Calculations on the reaction O-H* + ZnEt2 → O-ZnEt* + C2H6 (first ligand exchange) on monoclinic HfO₂(001) ALD starting surface with 7.6 bridging hydroxyls (OH) per nm² (1.06 nm² surface cell) with r2SCAN+rVV10 yield a Zn-O bond length of the newly formed bond in the product of 2.01 Å. Calculations on the band of the bend of OH bonded to two Zr (the lower in wavenumber of 2 such; 3 modes per cell) on hydroxylated (1̄11) face of monoclinic-phase ZrO₂ with bridge-bonded OH at an areal density of 4.5 nm⁻² (cell area 1.3 nm²) with r2SCAN+rVV10 (remark: not checked against measurements) yield an IR intensity per cell with the field normal to the surface of 110 km/mol.